{"formula": "GaSc3LuN5", "sg": "R3m", "xc": "PET-OMat-S (machine-learned potential)", "bulk modulus [GPa]": 188}
{"formula": "SnAuMg2", "sg": "P4/mmm", "xc": "PBEsol", "bulk modulus [GPa]": 62}